Calculated properties

ordered Ga<sub>0.25</sub>Al<sub>0.75</sub>P in P-43m, Fe on the Ga site (Fe<sub>Ga</sub>), atomically ordered alloy by DFT-HSE06 (remark: less sure for a partly filled d or f shell; this method missed its lab check) → E(0/-) - E<sub>VBM</sub> 1.02 eV, E<sub>CBM</sub> - E(0/-) 1.29 eV
alpha-quartz SiO2 in P3221, Al on Si's site next to Sn on Si's site, charge 0, spin 1/2, about C1 symmetry, nucleus: O with 1 Si at 1.61 Å and 1 Al at 1.71 Å, 2.52 Å from the atom with the most spin by PBEsol on HSE06 geometries (remark: HSE06, which gave the structure, may spread the hole too far) → ¹⁷O isotropic hyperfine coupling constant -13.1 MHz, ¹⁷O anisotropic HFCC A<sub>aniso</sub> (A∥ = A<sub>iso</sub> + 2A_aniso) -35.6 MHz, eQV_zz/h at the ¹⁷O nucleus 3.46 MHz, N↑ − N↓ in the atom's Voronoi cell 0.228 electrons
bixbyite Y<sub>2</sub>O<sub>3</sub>, defect pair of H in an interstitial position and Si on the Y site (H<sub>i</sub>–Si<sub>Y</sub>), charge 0, C3 symmetry, atom: the defect's Si, with 1 H and 3 O as neighbours by DFT-r2SCAN (remark: the structure may be metastable in r2SCAN) → single-atom spring constant k<sub>max</sub> along the stiffest direction with all other atoms clamped 37.6 eV/Å², intermediate principal value of the onsite force-constant tensor Φ<sub>ii</sub> (all other atoms clamped) 34.6 eV/Å², smallest eigenvalue of the on-site force-constant matrix with all other atoms held fixed 34.5 eV/Å²
Ti in P6<sub>3</sub>/mmc, triangular Ti island of 15 atoms on the (0001) surface, unreconstructed, monolayer-high, unfaulted stacking, 6×6 supercell, B-type step edges (triangular microfacets) by DFT-PBEsol → energy lowering due to structural relaxation 2.02 eV, average nearest-neighbor distance within the island 2.925 Å, avg. height w.r.t. the clean terrace level 2.15 Å
gas-phase oxidative addition Ir(C2H4)Cp + HBr → IrH(C2H4)CpBr by collision theory for hard spheres 5 Å across (remark: not checked against measurements; no saddle was found, and the real rate may be far lower; may be far slower at low pressure) → log10 of an upper bound on the high-pressure-limit rate coefficient in cm³ molecule⁻¹ s⁻¹ at 100 °C -9.6, log10 of an upper bound on the high-pressure-limit rate coefficient in cm³ molecule⁻¹ s⁻¹ at 200 °C -9.5, log10 of an upper bound on the high-pressure-limit rate coefficient in cm³ molecule⁻¹ s⁻¹ at 300 °C -9.5, log10 of an upper bound on the high-pressure-limit rate coefficient in cm³ molecule⁻¹ s⁻¹ at 400 °C -9.4
InP, defect pair of a P vacancy and Mg on the In site (V<sub>P</sub>–Mg<sub>In</sub>), charge +1, spin 1/2, about C3v symmetry, nucleus: In with 4 P at 2.55 to 2.59 Å, 4.02 Å from the atom with the most spin, mean of 6 alike by r²SCAN on HSE06 geometries (remark: this charge is never the stable one; the isotropic part lacks core polarization; in a test radical the isotropic part was over 25% off the all-electron value) → indium-115 isotropic HFC constant 40.6 MHz, anisotropic ¹¹⁵In hyperfine interaction constant b (A∥ = a + 2b) 2.66 MHz
MgZn7Se8 in F-43m, Te on Se's site, an ordered alloy, on the 16e site with 4 Zn neighbours at a mean 2.47 Å, in the growth that favours it most, with chemical potentials relative to the elements of 0 eV for Te and -0.56 eV for Se by r²SCAN with HSE06 band edges (remark: not checked against measurements) → formation energy (charge 0, Fermi level at VBM) 0.11 eV, ΔH<sub>f</sub> (E<sub>F</sub> = E<sub>VBM</sub> + E<sub>g</sub>/2) 0.11 eV
GaN(0001), with three F for every four top Ga atoms, ligand transfer F* + AlCl(CH3)2 → CH3* + AlFCl(CH3), which hands CH3 to a top Ga atom (originally bonded to 3 N and 3 F), 1.40 nm² cell by r²SCAN+rVV10 (remark: the polar slab has an unscreened field) → ΔZPE‡ (separated reactants → TS) 0.09 eV
clean (100) facet of ZrN, ordered monolayer of the thiol C8H18S (R-SH → RS* + ½ H2, R = octyl) by rev-vdW-DF2 (remark: this kind of calculation missed its lab check) → grafting density giving the lowest per-molecule energy (of 3.18, 3.82 and 4.77) 3.82 molecules/nm²
ordered GeSe<sub>0.25</sub>S<sub>0.75</sub> in P-1, C on the Ge site (C<sub>Ge</sub>), ordered alloy, 2i site coordinated by 2 S and 1 Se, mean distance 2.47 Å by r²SCAN+rVV10 → number of unpaired electrons in the +2 charge state 0.0, number of unpaired electrons in the +1 charge state 1, number of unpaired electrons in the 0 charge state 0.0, number of unpaired electrons in the -1 charge state 1, number of unpaired electrons in the -2 charge state 0.0, m<sub>loc</sub>(C), q = +1, PAW-sphere projection 0.33 μB
bare β-Si3N4(0001), C atom (bonded to N and 3 C; C-N 1.48 Å, C-C 1.54 to 1.57 Å) of intact adsorbed W(NtBu)2(NMe2)2, coverage 0.67 per nm² by r²SCAN on r²SCAN+rVV10 geometries (remark: the surface is metastable, as it has a lower form; partly dissociated, with a bond stretched by over 18%) → ground-state Bader charge of C 0.38 e, Bader charge of C with the core hole (hole charge included) -0.63 e, Bader electrons gained by the adsorbate upon core-hole creation (overestimates the charge transfer) 0.29
Ti(CH3)Cl3 adsorbed on Al-terminated γ-TiAl(110) precovered with 17.5 Al per nm², 1.37 nm² surface supercell by RPBE//rev-vdW-DF2 (remark: the same calculation in rev-vdW-DF2 missed its lab check on clean surfaces; it binds differently on the clean surface) → change in adsorption energy relative to the clean surface (positive = weaker binding) 1.36 eV
one adsorbed Zn atom on an Hf(0001) substrate by DFT-PBEsol (remark: the same calculation in r2SCAN+rVV10 missed its lab check on barriers) → minimum activation energy for surface diffusion by hopping 0.161 eV
gas-phase dissociation Cu(acac)(NCMe)⁻ (rearranged) → Cu(NCMe) + acac⁻, NCMe: acetonitrile, acac: acetylacetonato by ωB97M-V//ωB97X-D3(BJ) (remark: not checked against measurements; the ion may have a lower form) → dissociation energy at 0 K 1.50 eV
hydroxylated wurtzite ZnO(0001) surface with a bridging OH density of 5.6 nm⁻², reaction O-H* + AlMe2(OiPr) → O-AlMe(OiPr)* + CH4 (first ligand exchange), surface cell area 1.08 nm² by rev-vdW-DF2//r²SCAN+rVV10 (remark: r2SCAN+rVV10 missed its lab check on barriers; the polar slab has an unscreened field) → E<sub>a</sub> from an intermediate 1.01 eV, E<sub>TS</sub> − E(separated reactants) -1.82 eV, E<sub>a</sub>,rev (from an intermediate) 1.60 eV
amorphous indium gallium zinc oxide (In:Ga:Zn = 2:3:1 in atomic ratio) with interstitial fluorine, avg. over sites by DFT-r2SCAN (remark: a learned potential made the glass; not checked against measurements; a lower hop is often missed; one hop doesn't show how mobile it is) → minimum F jump barrier, charge state -1 1.10 eV
diamond cubic Si in Fd-3m, N on Si's site next to interstitial Ni, net spin 0 μB at charge +1 and 1 μB at charge 0, in a metastable form at charge 0 by DFT-r2SCAN (remark: this method missed its lab check) → E(+/0) - E<sub>VBM</sub> 0.19 eV, E<sub>CBM</sub> - E(+/0) 0.58 eV
bare Ru(0001) slab, N atom (in C8H20N2Si; bonded to H, C and Si, and to Ru of the surface) of reacted SiH2(NHtBu)2 (split into C8H21N2Si (on Ru) and H (on Ru)), coverage = 0.63/nm2 by r²SCAN ΔSCF on r²SCAN+rVV10 geometries (remark: not checked against measurements; other products may be lower) → core-level N 1s binding-energy shift (relative to N bonded to H, C and Si in gaseous SiH2(NHtBu)2, after adding the adsorbate-free surface's work function) -0.03 eV
H-covered 4H-SiC(000-1), reaction CH4(g) + H* → CH3* + H2(g) (exchange with a surface group; the two bonds swap partners) at a surface C atom, 0.98 nm² cell by HSE06-D3(BJ)//r²SCAN+rVV10 with a CCSD(T) cluster correction (remark: not checked against measurements) → reactant adsorption energy (negative if bound) -0.13 eV, ΔE<sub>rxn</sub> (separated reactants → separated products) 0.77 eV, reaction energy from isolated reactants to adsorbed products (before desorption) 0.72 eV, desorption energy of the gas-phase product 0.05 eV
Cu in Fm-3m, decohesion at a (100) layer of scandium atoms substituting for copper, 3.92 Sc atoms/nm² (1 per 4 primitive surface cells), charge-neutral supercell, cleaved between atomic layers 1.79 Å apart by r²SCAN+rVV10 on r²SCAN geometries (remark: the same calculation in r2SCAN missed its lab check) → segregation energy per Sc atom from the bulk to the relaxed fracture surface (negative for an embrittler) -0.73 eV, relative change in relaxed cleavage energy compared with the pristine crystal -11.2 %
zinc-blende ZnS in F-43m, Si on the S site (Si<sub>S</sub>), optimal growth conditions for doping, Si at 0 eV and S at -1.97 eV on a chemical-potential scale where the pure elements are 0 by r²SCAN with HSE06 band edges (remark: not checked against measurements) → formation energy (charge +2, Fermi level at VBM) 1.25 eV, formation energy (charge +1, Fermi level at VBM) 1.87 eV, formation energy (charge 0, Fermi level at VBM) 2.91 eV, formation energy (charge -2, Fermi level at VBM) 7.32 eV, ΔH<sub>f</sub> (E<sub>F</sub> = E<sub>VBM</sub> + E<sub>g</sub>/2) 2.91 eV
AlN, defect pair of Zr on the Al site and Ca on the Al site (Zr<sub>Al</sub>–Ca<sub>Al</sub>), charge-state-specific ground-state geometry by DFT-HSE06 (remark: not checked against measurements) → Ω<sub>rel</sub> at q = 0 20.4 Å3, strain derivative of the formation energy in charge state 0 under tensile biaxial strain in the (001) plane -514 meV/%, ∂E<sub>form</sub>/∂ε for [100] uniaxial loading with free lateral relaxation, tensile strain positive, charge 0 -182 meV/%
ordered Mg<sub>0.5</sub>Zn<sub>0.5</sub>Se in P-4m2, Ag in an interstitial position (Ag<sub>i</sub>), ordered compound, μ<sub>i</sub> set to the pure elements by rev-vdW-DF2 with HSE06 band edges (remark: a lower state may be missing; not checked against measurements) → ΔH<sub>f</sub> (E<sub>F</sub> = E<sub>VBM</sub> + E<sub>g</sub>/2) 1.32 eV, lowest-formation-energy charge state at midgap 1 e
hexagonal La<sub>2</sub>O<sub>3</sub>, defect pair of an O vacancy and Y on the La site (V<sub>O</sub>–Y<sub>La</sub>), charge -1, spin 1/2, on the O site with 6 La at a mean 2.73 Å, about C1 symmetry, nucleus: La with 7 O at 2.31 to 2.76 Å, 6.74 Å from the atom with the most spin by DFT-HSE06 (remark: this charge is never the stable one; the defect's images may have set the spin's place; the isotropic part lacks core polarization) → eigenvalue of the ¹³⁹La hyperfine interaction tensor with the smallest absolute value 17.1 MHz, principal ¹³⁹La hyperfine coupling of second-largest magnitude 17.7 MHz, largest-magnitude principal value of the HFC tensor A(¹³⁹La) 18.3 MHz